Calculated properties

surface reaction C5* (ring) → CCCCC* on Ru(10-15), ring-C5: a ring of bare carbon atoms by rev-vdW-DF2 (remark: this method missed its lab check) -> reaction barrier measured from the adsorbed reactant 0.17 eV
elementary step Si2H6_ad → 2 SiH3_ad on Mo(110) with a Br precoverage of 3.6 × 10¹⁴ atoms/cm², simulation cell of 1.12 nm² in the surface plane by optB88-vdW//rev-vdW-DF2 (remark: the same calculation in rev-vdW-DF2 missed its lab check on clean surfaces' barriers; it may split as it lands; only an estimate, as no saddle converged; further bonds break past the saddle; the top lies below the separated reactants or products) -> reaction barrier measured from the adsorbed reactant -0.01 eV